product complex of the gas-phase protolysis Ir(C2H4)2Cp + CH3OH → Ir(C2H4)2(CH3O) + CpH, singlet state; PBE0-D3(BJ)//ωB97X-D3(BJ) (remark: not checked against measurements); enthalpy at 298 K relative to the separated reactants 88.4 kJ/mol